[r²SCAN+U on a learned potential's paths] tetragonal Mg7NiO8 (P4/mmm), Mg vacancy diffusion, ion charge: 2, path: the easiest: migration energy ΔE_m = 2.15 eV
[HSE06] CuGaS0.208Se1.792 (I-42d), random alloy: bandgap calculated with spin–orbit coupling (SOC) = 1.39 eV, computed bandgap bowing coefficient b = 0.12 eV
[r²SCAN] NiSi2 (Cmce), (001) surface, ending in half a plane of Si over Si: surface energy γ̄ (mean of top and bottom surfaces) = 1.49 J/m², tensile surface stress averaged over both faces and all in-plane directions = -0.4 N/m
[r²SCAN with HSE06 band edges] monoclinic LiTiF5 (C2/c), substitutional Al on the Ti site (remark: further charges may be stable): N_unpaired (q = 0) = 1, N_unpaired (q = -1) = 0.00
[r²SCAN] diamond cubic Si (Fd-3m), C on Si's site next to interstitial C: binding energy of the complex (C_Si⁰ + C_i⁰ -> (C_Si-C_i)⁰, positive means attraction) = 1.55 eV, binding energy of the complex (C_Si⁰ + C_i⁻ -> (C_Si-C_i)⁻, positive means attraction) = 1.43 eV
[HSE06] alumotantite (AlTaO4), O-site vacancy, Wyckoff position 8d at (0.23, 0.19, 0.08) (remark: further charges may be stable): E(+/2+) - E_VBM = 3.84 eV, E_CBM - E(+/2+) = 1.12 eV, E(0/+) - E_VBM = 4.14 eV, E_CBM - E(0/+) = 0.82 eV
[r²SCAN with HSE06 band edges] triclinic Hf3TiO8 (P-1), interstitial H: E_ZPL (hole capture, initial charge 0) = 3.78 eV, structural relaxation energy after a defect of charge 0 captures a hole = 0.93 eV, E_em (radiative h⁺ capture, initial charge 0) = 2.85 eV, emission FWHM at room temperature for hole capture in charge state 0 = 0.65 eV
[r²SCAN+rVV10 with HSE06 band edges] cubic Mg3CdTe4 (P-43m), substitutional N on the Te site, at the allowed chemical potentials that minimize its formation energy (remark: further charges may be stable): formation energy (E_F = E_g/2) = 1.79 eV
[r²SCAN] D023 MnPd3, neutral Pd-site vacancy, 4e (0, 0, 0.37), Pd-rich environment: unrelaxed formation energy E_f = 1.52 eV, Δμ_tot = 0.6 μ_B
[r²SCAN+rVV10] orthorhombic Rb2AgNbS4 (Fddd), (010) face, outermost layer 2 S, subsurface Rb2AgNb: surface energy σ = 0.3 J/m²
[r²SCAN] Al0.5Ga0.5N (P63mc), random alloy: E_form = -1.1 eV/atom
[r²SCAN with HSE06 band edges] Ba4La3F17 (P1), interstitial F: zero-phonon energy for electron capture at a centre of charge 0 = 7.21 eV, lattice relaxation energy for electron capture by the 0 charge state = 2.79 eV, mean phonon energy E_ph for capture of an electron by the 0 charge state = 56 meV, lower bound on the electron–phonon coupling strength (Huang–Rhys S) for electron capture at defect charge 0 = 50.2, classical barrier for nonradiative electron capture in the 0 charge state = 1.75 eV, luminescence band maximum for radiative capture of an electron by the defect with charge 0 = 4.42 eV
[r²SCAN+rVV10] AgIn2AsTe2 (I-4m2), (001) surface, ending in half a plane of Ag over Te: directionally averaged tensile surface stress = 0.0 N/m
[r²SCAN with HSE06 band edges] type-II clathrate Ge (Fd-3m), C at a substitutional site, 8a site at x = 0.12, y = 0.12, z = 0.12, growth conditions giving the lowest defect formation energy: formation energy (E_F = E_g/2) = 2.04 eV
[r²SCAN] beta-Ga2O3 (C2/m), C on O's site next to C on O's site (remark: C_O–C_O(+4) may not be converged; the host may rearrange around C_O–C_O(+4)): metastable E(4+/5+) - E_VBM = -0.48 eV, metastable E(3+/4+) - E_VBM = 1.18 eV
[r²SCAN with HSE06 band edges] Y6TeO12 (R-3), F on O's site, site 18f at 0.03 0.22 0.4, in the growth that favours it most: formation energy (E_F = E_g/2) = 0.11 eV
[r²SCAN] delafossite CuInO2 (R-3m), (11-20) surface, ending in CuInO2 over CuInO2, from the bulk band edges: IP = 4.4 eV
[r²SCAN with HSE06 band edges] Pb4ZrTi3O12 (I4mm), interstitial H, in the growth that favours it most: defect formation energy at the valence band maximum (q = +1) = -0.85 eV, defect formation energy at the valence band maximum (q = -1) = 4.90 eV
[r²SCAN] hexagonal LaTaGe3 (P6_3/mmc), (0001) face, outermost layer a half layer of Ta, subsurface LaGe3: surface energy σ = 1.4 J/m²
[r²SCAN] rock-salt AgCl, (311) face, outermost layer a half layer of Cl, subsurface Ag, from the bulk band edges: E_vac − E_CBM = 4.5 eV [lab value: AgCl (Fm-3m): electron affinity = 3 eV]
[r²SCAN] Ba3Bi4O12 (Im-3m): E_form = -1.7 eV/atom
[HSE06] Ge4Te3S (P2/c), (010) surface, ending in Te over Ge2S, from the bulk band edges: IP = 4.7 eV
[r²SCAN] rhombohedral FeGa (R-3m), (11-20) face, outermost layer 2 Ga, subsurface Fe2Ga2: magnetic moment within the atomic spheres of the uppermost Fe atoms = 2.90 μ_B
[r²SCAN with HSE06 band edges] Ruddlesden-Popper SrLa2Al2O7 (I4/mmm), Al-on-La antisite: N_unpaired (q = +1) = 1, N_unpaired (q = 0) = 0.00
[r²SCAN] TaRhSn (F-43m), (331) surface, ending in Sn over Rh, from the bulk band edges: E_vac − E_CBM = 3.7 eV
[r²SCAN] tetragonal Be5Te3Se2 (I-4m2), (1110) face, outermost layer Be5Te3Se2, subsurface Be5Te3Se2: bulk CBM minus lowest unoccupied surface-state energy = 0.27 eV, directionally averaged tensile surface stress = 0.5 N/m
[r²SCAN with HSE06 band edges] B1 LiH, substitutional Pm on the Li site (remark: 4f levels left out): E(+/2+) - E_VBM = 2.58 eV, E_CBM - E(+/2+) = 1.39 eV, E(0/+) - E_VBM = 3.32 eV, E_CBM - E(0/+) = 0.65 eV
[r²SCAN+rVV10] orthorhombic Au2(SeO3)2(SeO4) (Cmc2_1), (010) face, outermost layer Au2Se2O4, subsurface Se: outward relaxation of surface Se atoms relative to the slab center = -0.18 angstrom, outward relaxation of surface Au atoms relative to the slab center = -0.58 angstrom
[r²SCAN] cubic HfFeRhGa (F-43m), (100) face, outermost layer a half layer of FeRh, subsurface HfGa: E_vac − E_F = 4.0 eV
[r²SCAN] wurtzite GaN (P63mc), Cd on Ga's site next to interstitial Be: binding energy of the complex (Cd_Ga⁻ + Be_i²⁺ -> (Cd_Ga-Be_i)⁺, positive means attraction) = 1.36 eV
[r²SCAN with HSE06 band edges] orthorhombic YBO2Se (Cmc2_1), Y-site vacancy: full width at half maximum of the emission band at room temperature for electron capture at charge -2 = 0.47 eV
[r²SCAN] Mg4RhIrGe2 (P-6m2), (10-10) surface, ending in 2 Ge over Mg2Ir: E_vac − E_F = 4.4 eV